First-principles data

| Formula | Method | Remark | Energy barrier for the surface reaction from the adsorbed initial state [eV] |
|---|---|---|---|
| bond-breaking step that turns adsorbed AlCl2 into adsorbed AlCl plus chlorine adatom on Al/Ni-terminated NiAl(110) | r²SCAN+rVV10//rev-vdW-DF2 | the same calculation in rev-vdW-DF2 missed its lab check; the saddle has no imaginary mode on a rigid slab | 0.43 |